{"compound": "D022 VPd3", "space_group": "#139", "system": "-1.2% biaxial strain parallel to (001)", "method": "PBE", "magnetic moment [μB per atom]": 0.1}
{"compound": "c-Na3SbS4", "system": "+2% [111] uniaxial strain, lateral dimensions fixed", "method": "HSE06@PBE", "calculated smallest direct gap [eV]": 2.991}
{"compound": "Ba3AlPO7", "space_group": "P63mc", "method": "SevenNet-0 (machine-learned potential)", "formation energy [eV per atom]": -2.8}
{"compound": "orthorhombic HfPtSi", "space_group": "#62", "system": "+1% biaxial strain parallel to (001)", "method": "PBEsol", "calculated band gap [eV]": 0.0}
{"compound": "orthorhombic Al3PAs2", "space_group": "#36", "method": "PBEsol", "lattice constant a [Å]": 11.86, "lattice constant b [Å]": 6.850, "lattice constant c [Å]": 6.497, "density [g/cm³]": 3.293, "mean distance to the nearest neighbour [Å]": 2.398, "shortest distance from P to its first shell of neighbours [Å]": 2.370}
{"compound": "Co3Pd3Sb2", "space_group": "P4mm", "method": "SCAN", "magnetic moment [μB per atom]": 0.6}
{"compound": "RuPtGeSi", "space_group": "P21", "system": "-1.5% biaxial strain in the (010) plane", "method": "PBE", "longest distance from Ge to its first shell of neighbours [Å]": 3.133, "strain normal to the (010) plane [%]": 1.945}
{"compound": "ordered W0.5Mo0.5Te2", "system": "free-standing 2D crystal", "method": "PBE", "lowest optical phonon at the zone centre (negative if imaginary) [cm⁻¹]": 71.48}
{"compound": "trigonal HfW2MoN4", "space_group": "#164", "method": "MACE-MPA-0 (machine-learned potential)", "elastic constant C44 [GPa]": 169.3, "Poisson's ratio (Hill average)": 0.300, "longitudinal speed of sound in a polycrystal [km/s]": 6.454, "transverse speed of sound in a polycrystal [km/s]": 3.447, "elastic Debye temperature [K]": 522.6}
{"compound": "trigonal Ti3W3Al2C4", "space_group": "#164", "method": "PET-OMat-S (machine-learned potential)", "bulk modulus [GPa]": 200}
{"compound": "orthorhombic TiW", "space_group": "#65", "method": "EAM (force field)", "lowest optical phonon at the zone centre (negative if imaginary) [cm⁻¹]": 99.54}
{"compound": "monoclinic CSiO4", "space_group": "#4", "method": "revPBE", "remark": "doubtful: it includes the strain energy of another functional's geometry", "formation energy [eV per atom]": -1.7}